Simulation summary

[DD-RSH-CAM] h-boron nitride, fluorine interstitial defect (F(i)): distance from the F atom to its nearest neighbour, B (charge +1) = 1.39 Å, distance from the F atom to its nearest neighbour, B (charge 0) = 1.43 Å, distance from the F atom to its nearest neighbour, B (charge -1) = 1.40 Å
[DD-RSH-CAM] c-boron arsenide, fluorine interstitial defect (F(i)): distance from the F atom to its nearest neighbour, B (charge +1) = 1.44 Å, distance from the F atom to its nearest neighbour, B (charge 0) = 1.39 Å, distance from the F atom to its nearest neighbour, As (charge -1) = 2.11 Å